DFT results

r2SCAN+U gives BaCuNiF7 [C2] a conduction-band density-of-states effective mass of 10 m₀, an effective density of states in the conduction band at 300 K of 8.1e+20 cm^-3, a separation between the lowest conduction band and the next one of the same spin of 0.00 eV, an effective hole mass of 21 m₀, a mh* (DOS) of 14 m₀ and an effective density of states in the valence band at 300 K of 1.3e+21 cm^-3. r2SCAN+rVV10 predicts that monoclinic K3PrTe6Tm2 [C2/m] has an electron band mass of 0.49 m₀.